First-principles data

Q: What does r2SCAN+rVV10 give for a 5-atom Zn cluster on bare ZrN(100) (lowest form found, unreacted with the surface) (remark: this method missed its lab check; a larger cell may hold a lower, longer shape; the program warned about an electronic state)?
A: The E_detach (one atom to an isolated adatom) is 0.53 eV.